When Sc2SnC (P63/mmc) is calculated with r²SCAN, the D_calc is 5.02 g cm⁻³, the ΔE vs. competing phases is -38 meV atom⁻¹, the cohesive energy is 5.52 eV/atom and the electronic DOS g(EF) is 0.41 per eV per atom.
When Cd2Si2As3P (C2) is calculated with r²SCAN, the D_calc is 4.80 g cm⁻³, the ΔE vs. competing phases is 3 meV atom⁻¹ and the cohesive energy is 3.16 eV/atom.
When Dy3CuSiS7 (P63) is calculated with r²SCAN, the D_calc is 5.57 g cm⁻³ and the ΔE vs. competing phases is -32 meV atom⁻¹. In the lab, it shows a density of 5.591 g/cm³ (hexagonal, calculated from X-ray cell).
When Co2Ge2Ho (I4/mmm) is calculated with r²SCAN, the D_calc is 9.13 g cm⁻³, the ΔE vs. competing phases is -65 meV atom⁻¹ and the electronic DOS g(EF) is 0.48 per eV per atom.
We ran r²SCAN on CGaTm3 (Pm-3m) and found that its D_calc is 9.15 g cm⁻³, its ΔE vs. competing phases is -67 meV atom⁻¹ and its electronic DOS g(EF) is 0.07 per eV per atom.
We ran r²SCAN on perovskite SrHfS3 (Pnma) and found that its D_calc is 5.17 g cm⁻³, its ΔE vs. competing phases is 7 meV atom⁻¹ and its cohesive energy is 5.49 eV/atom.
When La3RhSe2 (C2/m) is calculated with r²SCAN, the D_calc is 6.58 g cm⁻³, the ΔE vs. competing phases is 38 meV atom⁻¹, the cohesive energy is 5.45 eV/atom and the electronic DOS g(EF) is 0.64 per eV per atom.
When Mn2Fe3Ga3 (Pmmm) is calculated with r²SCAN, the D_calc is 7.80 g cm⁻³, the ΔE vs. competing phases is 47 meV atom⁻¹, the cohesive energy is 3.76 eV/atom and the electronic DOS g(EF) is 0.51 per eV per atom.
We ran r²SCAN on Rh4Zn3Ge (P4/mmm) and found that its D_calc is 10.61 g cm⁻³, its ΔE vs. competing phases is 11 meV atom⁻¹, its cohesive energy is 4.31 eV/atom and its electronic DOS g(EF) is 0.28 per eV per atom.
When As3GeInZn (I-42d) (treated as non-magnetic) is calculated with r²SCAN, the D_calc is 5.41 g cm⁻³ and the cohesive energy is 2.98 eV/atom.
When AuCuS (Pbcm) is calculated with r²SCAN, the D_calc is 8.03 g cm⁻³, the ΔE vs. competing phases is 58 meV atom⁻¹ and the cohesive energy is 3.56 eV/atom.
When Ba2InO6Os (Fm-3m) is calculated with r²SCAN, the D_calc is 8.03 g cm⁻³, the ΔE vs. competing phases is -49 meV atom⁻¹ and the cohesive energy is 5.39 eV/atom.
When TiNi4Zn3 (Pmma) is calculated with r²SCAN, the D_calc is 8.32 g cm⁻³, the ΔE vs. competing phases is 16 meV atom⁻¹, the cohesive energy is 3.78 eV/atom and the electronic DOS g(EF) is 0.38 per eV per atom.
When InZr3 (Pm-3m) is calculated with r2SCAN+rVV10, the D_calc is 7.33 g cm⁻³, the ΔE vs. competing phases is -45 meV atom⁻¹, the cohesive energy is 5.46 eV/atom and the electronic DOS g(EF) is 0.69 per eV per atom.
When defect chalcopyrite CdGa2S4 (I-4) is calculated with r²SCAN, the D_calc is 3.95 g cm⁻³, the ΔE vs. competing phases is -30 meV atom⁻¹ and the cohesive energy is 3.48 eV/atom. As measured, it has a density of 4.03 g/cm³ (defect chalcopyrite).
We ran r2SCAN+rVV10 on face-centered cubic Pr and found that its D_calc is 6.54 g cm⁻³, its ΔE vs. competing phases is 11 meV atom⁻¹ and its electronic DOS g(EF) is 1.40 per eV per atom. As measured, it has a density of 6.805 g/cm³ (β (fcc), X-ray diffraction).
When AsBiIn2 (P-4m2) is calculated with r2SCAN+rVV10, the D_calc is 6.51 g cm⁻³, the ΔE vs. competing phases is 45 meV atom⁻¹, the cohesive energy is 2.88 eV/atom and the electronic DOS g(EF) is 0.01 per eV per atom.
When SbAs2S4 (P1) is calculated with r2SCAN+rVV10, the D_calc is 3.76 g cm⁻³, the ΔE vs. competing phases is 87 meV atom⁻¹ and the cohesive energy is 3.17 eV/atom.
We ran r2SCAN+D4 on S5Ti (Cmcm) and found that its D_calc is 2.82 g cm⁻³, its ΔE vs. competing phases is 105 meV atom⁻¹ and its electronic DOS g(EF) is 0.00 per eV per atom.
When CdGe2P4Zn (I-4) is calculated with r²SCAN, the D_calc is 4.38 g cm⁻³, the ΔE vs. competing phases is 12 meV atom⁻¹ and the cohesive energy is 3.20 eV/atom.
We ran r²SCAN on Pd2AsSe (P21/c) and found that its D_calc is 8.38 g cm⁻³, its ΔE vs. competing phases is 50 meV atom⁻¹, its cohesive energy is 3.73 eV/atom and its electronic DOS g(EF) is 0.46 per eV per atom.
When Ca8Fe3N8 (C2/m) is calculated with r²SCAN, the D_calc is 3.32 g cm⁻³, the ΔE vs. competing phases is 7 meV atom⁻¹, the cohesive energy is 4.55 eV/atom and the electronic DOS g(EF) is 0.12 per eV per atom.
When S4SrY2 (Pnma) is calculated with r²SCAN, the D_calc is 3.79 g cm⁻³, the ΔE vs. competing phases is -38 meV atom⁻¹ and the cohesive energy is 5.58 eV/atom. When it is measured, the density is 3.82 g/cm³ (orthorhombic, X-ray density).
We ran r²SCAN on B2O3-II and found that its D_calc is 3.10 g cm⁻³, its ΔE vs. competing phases is 11 meV atom⁻¹ and its cohesive energy is 6.71 eV/atom. In experiments on it, the density is 3.11 g/cm³ (B2O3-II). In experiments on B2O3 (phase not stated), the cohesive energy is 3145.7 kJ/mol (298 K, enthalpy of atomisation at 298.15 K).